Simulation summary

With HSE06 on r²SCAN geometries, we obtain for an In atom (neighbours O at 2.05, 2.16, 2.20, 2.21, 2.28 and 2.30 Å; nearest metal Zn at 2.73 Å; 4.7 Å from the defect) at an O vacancy (charge +1; the missing O was bonded to 1 In, 1 Ga and 2 Zn; nearest metals Ga at 1.7 Å, In at 2.4 Å, Zn at 2.4 Å, Zn at 2.9 Å and Zn at 3.4 Å) in a-InGaZnO4 (cooling rate 270 K/ps) (remark: a learned potential made the glass; the structure isn't a minimum in HSE06; this form is never the stable one in HSE06) a local s spin magnetization inside the PAW sphere of 0.001 electrons, a l = 1 projected spin population in the atom's PAW augmentation sphere of 0.001 electrons and a d-orbital spin population in the atom's PAW sphere of 0.001 electrons.
Calculations on an In atom (neighbours O at 2.05, 2.07, 2.08, 2.21 and 2.23 Å; nearest metal In at 2.94 Å; 4.87 Å from the defect) at an O vacancy holding two H (charge +1; as H2; the missing O was bonded to 1 In and 2 Ga; nearest metals Ga at 1.8 Å, In at 2.1 Å, Ga at 3.0 Å, Ga at 3.0 Å and Ga at 3.2 Å) in a-InGaO (In:Ga = 1:1) with LAK on r²SCAN geometries (remark: a learned potential made the glass; it may ionize in a larger cell; this form is never the stable one in HSE06) yield a local s spin magnetization inside the PAW sphere of 0.005 electrons, a l = 1 projected spin population in the atom's PAW augmentation sphere of 0.002 electrons and a d-orbital spin population in the atom's PAW sphere of 0.000 electrons.
Calculations on a Ga atom (neighbours O at 1.81, 1.84, 1.84 and 1.87 Å; nearest metal Ga at 3.00 Å; 4.94 Å from the defect) at an O vacancy (charge +1; the missing O was bonded to 2 Ga and 1 Zn; nearest metals Ga at 1.8 Å, Zn at 2.5 Å, Ga at 2.7 Å, Zn at 3.6 Å and Ga at 3.7 Å) in a-GaZnO (Ga:Zn = 1:1) with HSE06 on r²SCAN geometries (remark: a learned potential made the glass; this form is never the stable one in HSE06) yield a local s spin magnetization inside the PAW sphere of 0.003 electrons, a l = 1 projected spin population in the atom's PAW augmentation sphere of 0.004 electrons and a d-orbital spin population in the atom's PAW sphere of 0.001 electrons.
Calculations on an H atom (neighbours Ga at 1.59 Å (which has 4 O), Ga at 2.12 Å (4 O), Ga at 2.14 Å (5 O); nearest O at 2.49 and 2.56 Å) at an O vacancy holding one H (charge 0; as H on metal; the missing O was bonded to 3 Ga; nearest metals Ga at 1.7 Å, Ga at 1.9 Å, Ga at 2.1 Å, Ga at 2.8 Å and Ga at 3.1 Å) in amorphous Ga2O3 with HSE06 on r²SCAN geometries (remark: a learned potential made the glass; this form is never the stable one in HSE06) yield a local s spin magnetization inside the PAW sphere of 0.011 electrons.
With HSE06 on r²SCAN geometries, we obtain for an O atom (neighbours Ga at 1.89 Å (which has 4 O), Ga at 1.95 Å (3 O), In at 2.24 Å (6 O), In at 2.32 Å (6 O); 3.28 Å from the defect) at an O vacancy holding one H (charge 0; as H on metal; the missing O was bonded to 2 Ga and 1 Zn; nearest metals Ga at 1.7 Å, Zn at 1.9 Å, Ga at 1.9 Å, Ga at 2.9 Å and Zn at 3.5 Å) in a-In–Ga–Zn–O with cation ratio In:Ga:Zn = 1:3:2 (remark: a learned potential made the glass; this form is never the stable one in HSE06) a local s spin magnetization inside the PAW sphere of 0.008 electrons and a l = 1 projected spin population in the atom's PAW augmentation sphere of 0.056 electrons.
Calculations on a Zn atom (neighbours O at 1.96, 2.00, 2.02 and 2.06 Å; H at 1.80 Å; nearest metal In at 3.01 Å; 1.8 Å from the defect) at interstitial H (charge 0; as H on metal; nearest metals Zn at 1.7 Å, Zn at 1.8 Å, Zn at 2.9 Å, In at 3.1 Å and Zn at 3.2 Å) in amorphous In-Zn oxide (In:Zn = 1:2) with HSE06 on r²SCAN geometries (remark: a learned potential made the glass; this form is never the stable one in HSE06) yield a local s spin magnetization inside the PAW sphere of -0.009 electrons, a l = 1 projected spin population in the atom's PAW augmentation sphere of 0.002 electrons and a d-orbital spin population in the atom's PAW sphere of 0.049 electrons.
With HSE06 on r²SCAN geometries, we obtain for an O atom (neighbours Zn at 1.82 Å (which has 3 O), Zn at 1.87 Å (3 O), Zn at 1.88 Å (4 O); 3.6 Å from the defect) at an O vacancy (charge +1; the missing O was bonded to 1 Ga and 3 Zn; nearest metals Zn at 1.7 Å, Zn at 1.9 Å, Zn at 2.2 Å, Zn at 2.9 Å and Ga at 2.9 Å) in a-In–Ga–Zn–O with cation ratio In:Ga:Zn = 1:3:6 (remark: a learned potential made the glass; this form is never the stable one in HSE06) a local s spin magnetization inside the PAW sphere of 0.003 electrons and a l = 1 projected spin population in the atom's PAW augmentation sphere of 0.030 electrons.
With LAK on r²SCAN geometries, we obtain for a Ga atom (neighbours O at 1.89, 1.89 and 1.91 Å; nearest metal Ga at 2.78 Å; 1.73 Å from the defect) with the most spin in its sphere at an O vacancy (charge +1; the missing O was bonded to 2 Ga and 1 Zn; nearest metals Zn at 1.6 Å, Ga at 1.7 Å, Ga at 2.7 Å, Ga at 3.2 Å and Ga at 3.5 Å) in a-GaZnO (Ga:Zn = 2:1) (remark: a learned potential made the glass; this form is never the stable one in HSE06) a local s spin magnetization inside the PAW sphere of 0.123 electrons, a l = 1 projected spin population in the atom's PAW augmentation sphere of 0.116 electrons and a d-orbital spin population in the atom's PAW sphere of 0.002 electrons.
Calculations on a Zn atom (neighbours O at 1.88, 1.91 and 1.97 Å; nearest metal Ga at 2.88 Å; 2.0 Å from the defect) at an O vacancy (charge +1; the missing O was bonded to 1 Ga and 3 Zn; nearest metals Ga at 1.6 Å, Zn at 2.0 Å, Zn at 2.1 Å, Zn at 2.3 Å and Zn at 3.3 Å) in a-In–Ga–Zn–O with cation ratio In:Ga:Zn = 1:1:2 with HSE06 on r²SCAN geometries (remark: a learned potential made the glass; this form is never the stable one in HSE06) yield a local s spin magnetization inside the PAW sphere of 0.006 electrons, a l = 1 projected spin population in the atom's PAW augmentation sphere of 0.018 electrons and a d-orbital spin population in the atom's PAW sphere of 0.016 electrons.
Calculations on a Ga atom (neighbours O at 1.81, 1.81 and 1.85 Å; H at 1.71 Å; nearest metal Ga at 3.09 Å; 1.71 Å from the defect) at interstitial H (charge 0; as H on metal; nearest metals Ga at 1.7 Å, Ga at 2.7 Å, In at 2.9 Å, Ga at 3.0 Å and Ga at 3.1 Å) in a-In–Ga–Zn–O with cation ratio In:Ga:Zn = 1:2:1 with HSE06 on r²SCAN geometries (remark: a learned potential made the glass; this form is never the stable one in HSE06) yield a local s spin magnetization inside the PAW sphere of -0.013 electrons, a l = 1 projected spin population in the atom's PAW augmentation sphere of 0.045 electrons and a d-orbital spin population in the atom's PAW sphere of 0.035 electrons.
With LAK on r²SCAN geometries, we obtain for an In atom (neighbours O at 2.04, 2.06, 2.06, 2.13 and 2.64 Å; nearest metal Zn at 2.81 Å; 4.97 Å from the defect) at an O vacancy (charge +1; the missing O was bonded to 2 In and 1 Ga; nearest metals Ga at 1.8 Å, In at 2.5 Å, In at 2.5 Å, Zn at 2.9 Å and Ga at 3.0 Å) in a-In–Ga–Zn–O with cation ratio In:Ga:Zn = 2:3:1 (remark: a learned potential made the glass; it may ionize in a larger cell; this form is never the stable one in HSE06) a local s spin magnetization inside the PAW sphere of 0.009 electrons, a l = 1 projected spin population in the atom's PAW augmentation sphere of 0.005 electrons and a d-orbital spin population in the atom's PAW sphere of 0.000 electrons.
Calculations on an In atom (neighbours O at 2.08, 2.15, 2.16, 2.18 and 2.19 Å; nearest metal Zn at 3.16 Å; 5.02 Å from the defect) at an O vacancy (charge +1; the missing O was bonded to 2 In, 1 Ga and 1 Zn; nearest metals In at 2.1 Å, Zn at 2.3 Å, In at 2.6 Å, In at 3.2 Å and Ga at 3.2 Å) in a-In–Ga–Zn–O with cation ratio In:Ga:Zn = 5:1:3 with LAK on r²SCAN geometries (remark: a learned potential made the glass; it may ionize in a larger cell; this form is never the stable one in HSE06) yield a local s spin magnetization inside the PAW sphere of 0.005 electrons, a l = 1 projected spin population in the atom's PAW augmentation sphere of 0.000 electrons and a d-orbital spin population in the atom's PAW sphere of 0.000 electrons.